Computed values

Zr4CN3 in Cmmm by PET-MAD-S 1.6 (machine-learned potential) => formation energy -1.8 eV per atom
Eu<sub>6</sub>CdIn in P-6m2, hexagonal by DFT (PBEsol) => formation energy -0.2 eV per atom
PbGe<sub>2</sub>SiSe<sub>5</sub> in Cm, monoclinic by DFT-LDA (remark: doubtful: it includes the strain energy of another functional's geometry) => formation energy -0.2 eV per atom
Ni<sub>2</sub>GeSi in Pmc2<sub>1</sub>, orthorhombic by DFT (r2SCAN) (remark: doubtful: it includes the strain energy of another functional's geometry) => formation energy -0.4 eV per atom
Fe<sub>5</sub>Co<sub>4</sub>Pd in P4/mmm, tetragonal by MS2 (remark: doubtful: it includes the strain energy of another functional's geometry) => formation energy -0.2 eV per atom
TiSiC2 in P63mc by MACE-MPA-0 (machine-learned potential) => formation energy -0.1 eV per atom
TiSn3S4Te4 in C2/m by LAK (remark: doubtful: it includes the strain energy of another functional's geometry) => formation energy -0.4 eV per atom
B<sub>3</sub>NPAs in P3m1, trigonal by DFT (PBE) => formation energy 0.0 eV per atom
BAlAsSb in Pm, monoclinic by DFT (PBEsol) => formation energy 0.2 eV per atom
CdSnO<sub>2</sub> in P4mm, tetragonal by PBE+D3(BJ) => formation energy -1.0 eV per atom
AuGa<sub>2</sub>AlP<sub>4</sub> in Pm, monoclinic by DFT-LDA (remark: doubtful: it includes the strain energy of another functional's geometry) => formation energy -0.2 eV per atom
NaLaPI in P4/mmm, tetragonal by DFT (PBE) => formation energy -1.2 eV per atom
Ni<sub>4</sub>GeSi<sub>3</sub> in Pm, monoclinic by r2SCAN+rVV10 (remark: doubtful: it includes the strain energy of another functional's geometry) => formation energy -0.4 eV per atom
CdSnGe2O4 in Cm by r2SCAN+rVV10 (remark: doubtful: it includes the strain energy of another functional's geometry) => formation energy -1.2 eV per atom
B8N7P in Pm by DFT (r2SCAN) (remark: doubtful: it includes the strain energy of another functional's geometry) => formation energy -1.0 eV per atom
PZT 50/50 (Pb<sub>2</sub>ZrTiO<sub>6</sub>) in P4/mmm, tetragonal, Cmmm symmetry prior to relaxation by DFT (PBEsol) (remark: doubtful: it includes the strain energy of another functional's geometry) => formation energy -2.4 eV per atom
Co<sub>4</sub>GeSi in P-6m2, hexagonal by r2SCAN+rVV10 => formation energy -0.1 eV per atom
Fe5NiSnGe in Amm2 by TPSS (remark: doubtful: it includes the strain energy of another functional's geometry) => formation energy -0.1 eV per atom
Cd<sub>3</sub>B<sub>2</sub>Si<sub>3</sub>C<sub>2</sub> in P-6m2, hexagonal by PET-OMAD-S (machine-learned potential) => formation energy 0.7 eV per atom
MnHgS2 in P3m1 by MACE-MPA-0 (machine-learned potential) (remark: not the ground state) => formation energy -0.3 eV per atom
cesium hexachlorogermanate (Cs<sub>2</sub>GeCl<sub>6</sub>) in Fm-3m, cubic by DFT (r2SCAN) => formation energy -1.7 eV per atom; vs experiment: formation enthalpy -1451 kJ/mol (single crystal, 298 K)
ScP<sub>2</sub>S<sub>4</sub>I in P4/mmm, tetragonal by PET-MAD-S 1.6 (machine-learned potential) => formation energy -0.6 eV per atom
NiFeSe<sub>2</sub> in P-4m2, tetragonal by DFT (PBE) (remark: not the ground state; doubtful: it includes the strain energy of another functional's geometry) => formation energy -0.2 eV per atom
Cd<sub>8</sub>S<sub>2</sub>Se<sub>3</sub>Te<sub>3</sub> in Pmm2, orthorhombic by DFT (PBE) => formation energy -0.4 eV per atom
Cu5In4Sn in Cm by DFT-LDA (remark: doubtful: it includes the strain energy of another functional's geometry) => formation energy 0.1 eV per atom
HfZr3Ti2N6 in Cm by DFT (PBEsol) => formation energy -1.9 eV per atom
Mg<sub>3</sub>SeTe<sub>2</sub> in C222, orthorhombic by DFT (PBE) => formation energy -0.9 eV per atom
TiSn<sub>3</sub>S<sub>5</sub>Se<sub>3</sub> in Pm, monoclinic by DFT (r2SCAN) (remark: doubtful: it includes the strain energy of another functional's geometry) => formation energy -0.7 eV per atom
Nb<sub>2</sub>B in P-3m1, trigonal by DFT (PBEsol) => formation energy -0.3 eV per atom
Pb<sub>2</sub>BiNbO<sub>6</sub> in Pmm2, orthorhombic by MACE-MPA-0 (machine-learned potential) => formation energy -1.8 eV per atom
Mn<sub>2</sub>GaO<sub>4</sub> spinel in Fd-3m, cubic by PBE+U => formation energy -2.1 eV per atom
nickel(II) sulfide (NiS) in Cmc2<sub>1</sub>, orthorhombic by DFT (PBE) (remark: doubtful: it includes the strain energy of another functional's geometry) => formation energy -0.4 eV per atom; vs experiment: NiS (millerite, R3m): formation enthalpy -82 kJ/mol, or -0.425 eV/atom (298.15 K)